First-principles data

According to r²SCAN, Sc8GeAs3Te4 (R-3m) has a Fermi-level density of states of 0.42 per eV per atom.
According to r2SCAN+rVV10, Sc<sub>4</sub>BiSb<sub>2</sub>Te (P2/m, No. 10) has a Fermi-level density of states of 0.30 per eV per atom.
According to r²SCAN, AlB2-type ytterbium disilicide has a Fermi-level density of states of 0.41 per eV per atom.
At the r2SCAN+U level, AgNiTc<sub>2</sub>O<sub>8</sub> (C2/m, No. 12) shows a Fermi-level density of states of 0.35 per eV per atom.
At the r²SCAN level, Hf<sub>3</sub>PdAl<sub>3</sub>Si<sub>2</sub> (P-62m, No. 189) shows a Fermi-level density of states of 0.61 per eV per atom.
According to r²SCAN, LaMg<sub>2</sub>Pd<sub>4</sub>Al (R-3m, No. 166) has a Fermi-level density of states of 0.47 per eV per atom.
According to r²SCAN, CrNi<sub>15</sub>Ge<sub>4</sub> (P4/mmm, No. 123) has a Fermi-level density of states of 0.58 per eV per atom.
At the r²SCAN level, LuNi<sub>4</sub>As<sub>2</sub> (P4<sub>2</sub>/mnm, No. 136) shows a Fermi-level density of states of 0.64 per eV per atom.